Task: estimate the r²SCAN result for monoclinic Na2CdPtO4 (P2/m, no. 10).
Answer: mean atoms-in-molecules (AIM) basin volume for Na 8.0 Å3, mean atoms-in-molecules (AIM) basin volume for Cd 14.4 Å3, mean atoms-in-molecules (AIM) basin volume for Pt 13.3 Å3 and mean atoms-in-molecules (AIM) basin volume for O 13.1 Å3

Q: What does r²SCAN give for monoclinic Ag3SnSb (P2_1/m, no. 11)?
A: The heat of formation is 0.11 eV/atom.

Task: estimate the r2SCAN+rVV10 result for trigonal KNaCeCl6 (P-31c, no. 163).
Answer: heat of formation -2.27 eV/atom

Q: What does r2SCAN+rVV10 give for Na4HgAs2 (R-3m)?
A: The electron effective mass m* is 0.22 m0.

Q: What does r²SCAN give for monoclinic Ni6RhZn2 (C2/m, no. 12)?
A: The net magnetization is 0.40 Bohr magnetons per atom.

Task: estimate the r2SCAN+rVV10 result for monoclinic NbTe4Br (C2/c, no. 15).
Answer: average volume per atom 30.7 A^3/atom

Task: estimate the r2SCAN+rVV10 result for tetragonal Ba2CaAg3Sb4 (P-4m2, no. 115).
Answer: reflectance at 450 nm 43 %, reflectance at 550 nm 38 %, reflectance at 633 nm 34 % and reflectance at 650 nm 34 %

Q: What does r²SCAN give for Sr3Au4Sn7 (C2/m)?
A: The mean atoms-in-molecules (AIM) basin volume for Sr is 19.6 Å3, the mean atoms-in-molecules (AIM) basin volume for Au is 28.6 Å3 and the mean atoms-in-molecules (AIM) basin volume for Sn is 26.7 Å3.

Q: What does r²SCAN give for monoclinic Pb7V4O8F18 (P2_1/c, no. 14)?
A: The m*_h,a is 1.9 m0 and the hole mass along the b-axis is 32 m0.

Q: What does r²SCAN give for Sc3Co2 (P-3m1)?
A: The Sc 3d partial density of states at the Fermi level per eV per Sc atom is 0.61 and the Co 3d partial density of states at the Fermi level per eV per Co atom is 0.34.

Q: What does r²SCAN give for tetragonal SrNb7O9 (P4/mmm, no. 123)?
A: The mean net atomic charge of Sr from Bader analysis is 1.68 e, the mean net atomic charge of Nb from Bader analysis is 1.46 e and the mean net atomic charge of O from Bader analysis is -1.32 e.

Q: What does r²SCAN give for cubic Cs2GeF6 (Fm-3m, no. 225)?
A: The hydrostatic pressure coefficient of the energy gap is 134 meV/GPa, the computed ∂E_g/∂(ln V) is -2.50 eV, the computed logarithmic volume derivative of the minimum direct bandgap is -2.50 eV and the incompressibility K is 18.6 GPa.

Q: What does r²SCAN give for tetragonal Fe5Ni2 (I4/mmm, no. 139)?
A: The volume dependence of the magnetic moment, ∂ln m/∂ln V is 0.55 and the incompressibility K is 184 GPa.

Q: What does r²SCAN give for trigonal BaCaBe2(BO3)2F2 (P-3c1, no. 165)?
A: The mean net atomic charge of Ba from Bader analysis is 1.71 e, the mean net atomic charge of Ca from Bader analysis is 1.64 e, the mean net atomic charge of Be from Bader analysis is 1.77 e, the mean net atomic charge of B from Bader analysis is 2.42 e, the mean net atomic charge of O from Bader analysis is -1.66 e and the mean net atomic charge of F from Bader analysis is -0.89 e.

Task: estimate the r2SCAN shifted to the HSE06 gap result for monoclinic KCo2Cr3S8 (C2/m, no. 12).
Answer: computed onset energy in excess of the band gap E_g 0.31 eV, lowest photon energy with direct absorption coefficient α_dir ≥ 10 μm⁻¹ 2.04 eV, coefficient of direct absorption for 589 nm light 17 per μm and ideal solar conversion efficiency of a 0.5 micron thick PV cell without phonon-assisted absorption 18.6 %

Task: estimate the r²SCAN result for monoclinic Na4ZnTeO6 (C2, no. 5).
Answer: NN Te–O separation 1.95 Å, NN Zn–O separation 2.14 Å and NN Na–O separation 2.27 Å

Q: What does r2SCAN+U+rVV10 give for triclinic C14H30CoN2O16 (P-1, no. 2)?
A: The magnetization is 0.069 T.

Task: estimate the r²SCAN result for SrCaPt2Ga4 (Amm2).
Answer: heat of formation -0.82 eV/atom

Q: What does HSE06 give for monoclinic C14H17NO3 (Cc, no. 9)?
A: The computed smallest valence-to-conduction band separation at the same k-point is 3.98 eV and the computed E_g^SOC is 3.96 eV.

Q: What does r²SCAN give for tetragonal Pd5AgAs (P4/mmm, no. 123)?
A: The mean ε2 over 800–2500 nm (interband only, no Drude term) is 52.

Task: estimate the r²SCAN result for Tl3Cu2ZnF9 (P-3m1).
Answer: local magnetic moment on Cu 0.76 Bohr magnetons

Task: estimate the r²SCAN result for tetragonal MnNi12Cu3 (P4/mmm, no. 123).
Answer: maximum ρλ over the transport axes 11.1 ×10⁻¹⁶ Ω m² and spin polarization P of the electric current 47 %

Task: estimate the r²SCAN result for tetragonal Sr2Mg4GaSn3 (P-4m2, no. 115).
Answer: bare conduction-electron plasma energy E_p 3.95 eV, unscreened plasma energy (minimum over polarisation directions) 0.93 eV, lowest plasmon energy 11.71 eV, α_s (opaque sample) 48 %, visible light transmittance of a 10 nm film 24 % and spectral width of the indefinite-permittivity range 0.59 eV

Task: estimate the r²SCAN result for Rh4SbAs3 (Pm).
Answer: modulus of rigidity 62.0 GPa, Young's modulus 165 GPa, Poisson's coefficient ν 0.33, mass per unit volume 9.59 g/cc, incompressibility K 159 GPa and A_U 0.26